Simulation summary

According to r2SCAN ΔSCF on r2SCAN+rVV10 geometries, a C atom (bonded to 3 H and Si; one of 3 alike) of intact adsorbed SiMe3Cl on bare amorphous Al2O3 (coverage 0.90 per nm²) (remark: its lab check passed, but had no case like this; one small patch, and a learned potential made the glass; at best metastable, as a reacted form is lower) has a C 1s core ionization energy (relative to the vacuum level of the surface with no adsorbate, calibrated using one experimental peak) of 290.34 eV.
According to r2SCAN ΔSCF on r2SCAN+rVV10 geometries, a C atom (in C6H15O3Si; bonded to 2 H, O and C; one of 3 alike) of reacted Si(OEt)4 (split into C6H15O3Si (on Hf and O) and C2H5O (on Hf)) on fluorine-terminated m-HfO2(001) with a bridging F density of 7.6 nm⁻² (coverage 0.95 per nm²) (remark: its lab check passed, but had no case like this; one of several forms of this termination; the surface is metastable, as it has a lower form; other products may be lower) has a C 1s core ionization energy (relative to the vacuum level of the surface with no adsorbate, calibrated using one experimental peak) of 292.19 eV.
According to PBEsol ΔSCF on r2SCAN+rVV10 geometries, a C atom (bonded to F, and to 3 Ru of the surface) of intact adsorbed CF on Ru(0001) with one hcp-bound O atom per four top-layer Ru atoms (2×2 periodicity) (coverage 0.99 per nm²) (remark: its lab check passed, but had no case like this; at best metastable, as a reacted form is lower) has a C 1s core-level binding energy (CLBE, Fermi-level reference, aligned to one measured peak) of 285.17 eV.
At the PBEsol ΔSCF on r2SCAN+rVV10 geometries level, a C atom (in C2H6Ga; bonded to 3 H and Ga; one of 2 alike) of the adsorbed product of the step GaMe3 → GaMe2* + Me* on bare Al(111) (coverage 0.91 per nm²) (remark: its lab check passed, but had no case like this; the product may have lower forms) shows a C 1s core-level binding energy (CLBE, Fermi-level reference, aligned to one measured peak) of 283.55 eV.
At the HSE06 ΔSCF on r2SCAN+rVV10 geometries level, a C atom (in C8H25HfN4; bonded to 3 H and N; C-N 1.46 Å; one of 2 alike) of reacted Hf(NMe2)4 (turned into C8H25HfN4 (with H from the slab, on O)) on Si0.5Ge0.5(100) with Si–OH and Ge–H on every dimer, alternating sides along the dimer row (coverage 0.82 per nm²) (remark: its lab check passed, but had no case like this; one random arrangement of the alloy; other products may be lower) shows a C 1s core ionization energy (relative to the vacuum level of the surface with no adsorbate, calibrated using one experimental peak) of 289.61 eV.
According to r2SCAN ΔSCF on r2SCAN+rVV10 geometries, a C atom (in C6H18N3Sn; bonded to 3 H and N; C-N 1.45 Å; one of 4 alike) of reacted Sn(NMe2)4 (split into C6H18N3Sn (on In) and C2H6N (on P)) on bare (110) face of InP (coverage 0.68 per nm²) (remark: its lab check passed, but had no case like this; other products may be lower) has a C 1s core ionization energy (relative to the vacuum level of the surface with no adsorbate, calibrated using one experimental peak) of 290.28 eV.
According to r2SCAN ΔSCF on r2SCAN+rVV10 geometries, a C atom (bonded to H, N and C; one of 2 alike) of intact adsorbed pyridine on am-Ta2O5 with a surface OH concentration of 4.7 per nm² (coverage 0.79 per nm²) (remark: its lab check passed, but had no case like this; one small patch, and a learned potential made the glass; the surface is metastable, as it has a lower form) has a C 1s core ionization energy (relative to the vacuum level of the surface with no adsorbate, calibrated using one experimental peak) of 290.43 eV.
According to r2SCAN ΔSCF on r2SCAN+rVV10 geometries, a C atom (bonded to H, O and 2 C) of intact adsorbed AlMe2(OiPr) on pristine monoclinic ZrO2(-111) (coverage 0.75 per nm²) (remark: its lab check passed, but had no case like this) has a C 1s core ionization energy (relative to the vacuum level of the surface with no adsorbate, calibrated using one experimental peak) of 291.57 eV.
According to RPBE ΔSCF on r2SCAN+rVV10 geometries, a C atom (in C6H14NSi; bonded to H, N and 2 C; one of 2 alike) of reacted SiH3(NiPr2) (split into C6H14NSi (on Ta) and 3 × H (on Ta)) on clean Ta(110) surface (coverage 0.81 per nm²) (remark: its lab check passed, but had no case like this; other products may be lower; a charge-transfer final state, so the main line may lie higher) has a C 1s core-level binding energy (CLBE, Fermi-level reference, aligned to one measured peak) of 285.37 eV.
At the PBEsol ΔSCF on r2SCAN+rVV10 geometries level, a C atom (in C8H17CoN2; bonded to 3 H and C; C-C 1.52 Å; one of 4 alike) of the adsorbed product of the step O-H* + Co(iPr-amd)2 → O-Co(iPr-amd)* + HiPr-amd (iPr-amd = N,N'-diisopropylacetamidinato) on hydroxylated α-cristobalite SiO2(101) (single silanols, 4.9 OH/nm²) (coverage 0.61 per nm²) (remark: its lab check passed, but had no case like this; the product may have lower forms) shows a C 1s core ionization energy (relative to the vacuum level of the surface with no adsorbate, calibrated using one experimental peak) of 290.10 eV.
At the r2SCAN ΔSCF on r2SCAN+rVV10 geometries level, a C atom (in CH3AlCl; bonded to 3 H and Al) of reacted AlMe2Cl (split into CH3AlCl (on Si) and CH3 (on Si)) on Si(111)-2×2 with adatoms plus rest atoms, clean (coverage 0.65 per nm²) (remark: its lab check passed, but had no case like this; the real surface's full reconstruction is left out; other products may be lower) shows a C 1s core ionization energy (relative to the vacuum level of the surface with no adsorbate, calibrated using one experimental peak) of 288.51 eV.
According to r2SCAN ΔSCF on r2SCAN+rVV10 geometries, a C atom (in C4CoO4; bonded to O and Co; one of 2 alike) of reacted Co2(CO)8 (split into 2 × C4CoO4 (on Cu)) on clean Cu(111) surface (coverage 1.14 per nm²) (remark: its lab check passed, but had no case like this; other products may be lower) has a C 1s core-level binding energy (CLBE, Fermi-level reference, aligned to one measured peak) of 286.71 eV.
At the r2SCAN ΔSCF on r2SCAN+rVV10 geometries level, a C atom (bonded to 2 H, C and Ga; one of 2 alike) of intact adsorbed GaEt3 on bare β-Si3N4 (0001) surface (coverage 0.67 per nm²) (remark: its lab check passed, but had no case like this; the surface is metastable, as it has a lower form; partly dissociated, with a bond stretched by over 18%; at best metastable, as a reacted form is lower) shows a C 1s core ionization energy (relative to the vacuum level of the surface with no adsorbate, calibrated using one experimental peak) of 289.85 eV.
At the HSE06 ΔSCF on r2SCAN+rVV10 geometries level, a C atom (bonded to N and 3 C; one of 2 alike) of intact adsorbed W(NtBu)2(NMe2)2 on bare (100) face of MgO (coverage 0.57 per nm²) (remark: its lab check passed, but had no case like this) shows a C 1s core ionization energy (relative to the vacuum level of the surface with no adsorbate, calibrated using one experimental peak) of 290.80 eV.
At the HSE06 ΔSCF on r2SCAN+rVV10 geometries level, a C atom (bonded to 3 H and C) of intact adsorbed acetic acid on AlN (0001) face with adsorbed fluorine (F/top-layer Al atomic ratio = 0.75) (coverage 1.00 per nm²) (remark: its lab check passed, but had no case like this; the slab has an unscreened polarization field; the slab's own field lowers the top's lines by roughly 0.55 eV against the substrate's; a bond of the surface opens) shows a C 1s core ionization energy (relative to the vacuum level of the surface with no adsorbate, calibrated using one experimental peak) of 292.19 eV.
At the HSE06 ΔSCF on r2SCAN+rVV10 geometries level, a C atom (in C4H10AlO; bonded to H, O and 2 C) of the adsorbed product of the step O-H* + AlMe2(OiPr) → O-AlMe(OiPr)* + CH4 on Ge(100)-(2×1) with every dimer capped by one OH and one H, the OH groups aligned on one side of the row (coverage 0.78 per nm²) (remark: its lab check passed, but had no case like this; the product may have lower forms) shows a C 1s core ionization energy (relative to the vacuum level of the surface with no adsorbate, calibrated using one experimental peak) of 290.66 eV.
At the HSE06 ΔSCF on r2SCAN+rVV10 geometries level, a C atom (bonded to 3 H and C; one of 2 alike) of intact adsorbed acetone on amorphous Si2N2O (NH2: 1.7 nm⁻², OH: 3.4 nm⁻², NH: 3.4 nm⁻²) (coverage 0.85 per nm²) (remark: its lab check passed, but had no case like this; one small patch, and a learned potential made the glass; the surface is metastable, as it has a lower form) shows a C 1s core ionization energy (relative to the vacuum level of the surface with no adsorbate, calibrated using one experimental peak) of 289.95 eV.
At the r2SCAN ΔSCF on r2SCAN+rVV10 geometries level, a C atom (bonded to 3 H and Si; one of 2 alike) of intact adsorbed SiMe2(NMe2)2 on hydroxylated (0001) surface of wurtzite ZnO with 5.6 bridging OH groups per nm² (coverage 0.92 per nm²) (remark: its lab check passed, but had no case like this; the slab has an unscreened polarization field; the slab's own field lowers the top's lines by roughly 0.2 eV against the substrate's; a bond of the surface opens) shows a C 1s core ionization energy (relative to the vacuum level of the surface with no adsorbate, calibrated using one experimental peak) of 286.94 eV.
According to RPBE ΔSCF on r2SCAN+rVV10 geometries, a C atom (in C12H30N4W; bonded to 3 H and N; one of 4 alike) of reacted W(NtBu)2(NMe2)2 (split into C10H24N3W (on N and Ta) and C2H6N (on Ta)) on clean cubic TaN(100) in a distorted geometry (coverage 0.65 per nm²) (remark: its lab check passed, but had no case like this; the thin slab distorts; the surface is metastable, as it has a lower form; the slab is probably too thin, so it may be 0.4 eV off; other products may be lower) has a C 1s core-level binding energy (CLBE, Fermi-level reference, aligned to one measured peak) of 285.81 eV.
According to r2SCAN ΔSCF on r2SCAN+rVV10 geometries, a C atom (bonded to H and 2 C, and to Si of the surface) of intact adsorbed Ru(EtCp)2 on clean (010)-oriented NiSi surface (Pnma convention, b shorter than a and c) (coverage 0.44 per nm²) (remark: its lab check passed, but had no case like this; the thin slab distorts; the surface is metastable, as it has a lower form; partly dissociated, with a bond stretched by over 18%) has a C 1s core-level binding energy (CLBE, Fermi-level reference, aligned to one measured peak) of 284.19 eV.
At the r2SCAN ΔSCF on r2SCAN+rVV10 geometries level, a C atom (in C2H6Al; bonded to 3 H and Al; one of 2 alike) of the adsorbed product of the step AlMe3 → AlMe2* + Me* on clean Au(111) surface (coverage 0.86 per nm²) (remark: its lab check passed, but had no case like this; the real surface's full reconstruction is left out; the product may have lower forms) shows a C 1s core-level binding energy (CLBE, Fermi-level reference, aligned to one measured peak) of 282.75 eV.
According to HSE06 ΔSCF on r2SCAN+rVV10 geometries, a C atom (in C5H7O2; bonded to H and 2 C) of reacted acetylacetone (enol) (split into C5H7O2 (on Y) and H (on O)) on fluorinated bixbyite Y2O3(111) at a bridging F coverage of 3.1 nm⁻² (coverage 0.52 per nm²) (remark: its lab check passed, but had no case like this; other products may be lower) has a C 1s core ionization energy (relative to the vacuum level of the surface with no adsorbate, calibrated using one experimental peak) of 289.13 eV.
At the HSE06 ΔSCF on r2SCAN+rVV10 geometries level, a C atom (bonded to H and 2 O) of intact adsorbed HCOOH on OH-covered β-Ga2O3(010) (terminal hydroxyl density 5.8 nm⁻², bridging hydroxyl density 5.8 nm⁻²) (coverage 0.73 per nm²) (remark: its lab check passed, but had no case like this; partly dissociated, with a bond stretched by over 18%; at best metastable, as a reacted form is lower; less sure, as electrons probably drifted into a level that the hole pulls down) shows a C 1s core ionization energy (relative to the vacuum level of the surface with no adsorbate, calibrated using one experimental peak) of 294.68 eV.
At the RPBE ΔSCF on r2SCAN+rVV10 geometries level, a C atom (in CH3Al; bonded to 3 H and Al) of reacted AlMeCl2 (split into CH3Al (on Co) and 2 × Cl (on Co)) on clean Co(0001) surface (coverage 1.19 per nm²) (remark: its lab check passed, but had no case like this; other products may be lower; the hole is probably overscreened in this small cell) shows a C 1s core-level binding energy (CLBE, Fermi-level reference, aligned to one measured peak) of 283.59 eV.
According to LAK ΔSCF on r2SCAN geometries, a C atom (bonded to 6 Ta at 2.18 to 2.24 Å; 3.1 Å from the defect's centre; 2.2 Å into the electrode from the electrode's outer plane) at a C vacancy (4.4 Å into the electrode from the electrode's outer plane) in a stack of TaC(001)/m-HfO2(001)/TaC(001) stack (remark: atoms' shifts narrowly missed their lab check; one small model of the interface; the stack has a lower, rebuilt form) has a C 1s core-electron binding energy (CEBE) from the Fermi level, with one-line calibration to experiment of 283.34 eV and a C 1s binding energy shift with respect to the average peak position within the electrode without the defect of 0.31 eV.
At the RPBE ΔSCF on r2SCAN+rVV10 geometries level, a C atom (in C2H5; bonded to 3 H and C) of the adsorbed product of the step ZnEt2 → ZnEt* + Et* on W(110)-(2×1)-O (θ = 1/2, 3-fold hollow sites) (coverage 0.88 per nm²) (remark: its lab check passed, but had no case like this; the product may have lower forms) shows a C 1s core-level binding energy (CLBE, Fermi-level reference, aligned to one measured peak) of 284.20 eV.
At the HSE06 ΔSCF on r2SCAN+rVV10 geometries level, a C atom (in C5H5Mg; bonded to H, 2 C and Mg; one of 5 alike) of the adsorbed product of the step O-H* + MgCp2 → O-Mg(C5H5)* + CpH on hydroxylated cubic bixbyite In2O3(111) (3.4 bridging OH/nm²) (coverage 0.56 per nm²) (remark: its lab check passed, but had no case like this; the product may have lower forms) shows a C 1s core ionization energy (relative to the vacuum level of the surface with no adsorbate, calibrated using one experimental peak) of 288.58 eV.
At the RPBE ΔSCF on r2SCAN+rVV10 geometries level, a C atom (in C2H5Zn; bonded to 2 H, C and Zn) of the adsorbed product of the step ZnEt2 → ZnEt* + Et* on bare Pd(111) (coverage 0.95 per nm²) (remark: its lab check passed, but had no case like this; the product may have lower forms) shows a C 1s core-level binding energy (CLBE, Fermi-level reference, aligned to one measured peak) of 283.00 eV.
At the r2SCAN ΔSCF on r2SCAN+rVV10 geometries level, a C atom (bonded to 3 H and C; one of 12 alike) of intact adsorbed Hf(OtBu)4 on clean Mo(110) surface (coverage 0.65 per nm²) (remark: its lab check passed, but had no case like this) shows a C 1s core-level binding energy (CLBE, Fermi-level reference, aligned to one measured peak) of 284.89 eV.
At the RPBE ΔSCF on r2SCAN+rVV10 geometries level, a C atom (bonded to 3 H and C; one of 8 alike) of intact adsorbed Ti(OiPr)4 on clean Ir(111) surface (coverage 0.63 per nm²) (remark: its lab check passed, but had no case like this) shows a C 1s core-level binding energy (CLBE, Fermi-level reference, aligned to one measured peak) of 284.75 eV.
According to PBEsol ΔSCF on r2SCAN+rVV10 geometries, a C atom (in C8H24N4Ta; bonded to 3 H and N; C-N 1.45 Å; one of 2 alike) of the adsorbed product of the step Ta(NMe2)5 → Ta(NMe2)4* + NMe2* on clean (101) face of TiO2 in the anatase structure (coverage 0.86 per nm²) (remark: its lab check passed, but had no case like this; the product may have lower forms) has a C 1s core ionization energy (relative to the vacuum level of the surface with no adsorbate, calibrated using one experimental peak) of 291.47 eV.